α-cristobalite SiO<sub>2</sub>(101) with 4.9 Q³ silanols/nm², surface O atom (bonded to Si, and to Ge of the adsorbate; 0.3 Å below the adsorbate-free surface's top heavy atom) beside the adsorbed product of the step O-GeH3* + O3 → O-GeH2(OOOH)* (earlier: Ge2H6 binds at O-H and loses GeH3 as GeH4; GeH3 = germyl), coverage 0.61 per nm² by PBEsol ΔSCF on r2SCAN+rVV10 geometries (remark: its lab check passed, but had no case like this; the product may have lower forms) -> O 1s core-level binding energy (CLBE, from the surface's pre-adsorption vacuum level, aligned to one measured peak) 537.60 eV, O 1s relative binding energy (substrate line set to zero) -0.34 eV
clean monoclinic HfO<sub>2</sub>(001) slab, surface O atom (bonded to 2 Hf; level with the adsorbate-free surface's top heavy atom) beside intact adsorbed iPrOH, coverage 0.95 per nm² by r2SCAN ΔSCF on r2SCAN+rVV10 geometries (remark: its lab check passed, but had no case like this; the surface is metastable, as it has a lower form; at best metastable, as a reacted form is lower; a bond of the surface opens) -> O 1s core-level binding energy (CLBE, from the surface's pre-adsorption vacuum level, aligned to one measured peak) 534.98 eV, O 1s relative binding energy (substrate line set to zero) -1.07 eV, O 1s BE shift from the substrate line (initial-state part only) -1.09 eV, core-hole screening contribution to the O 1s BE shift relative to the substrate signal 0.02 eV